Calculated properties

Q: What does MACE-MPA-0 (machine-learned potential) give for monoclinic Zr2HfS2TeSe3 in Cm, monoclinic (remark: doubtful: it includes the strain energy of another functional's geometry)?
A: The enthalpy of mixing ΔH_mix from the Cm end members HfZr2S2Se4 and HfZr2S2Te4 is 3.154 meV per atom.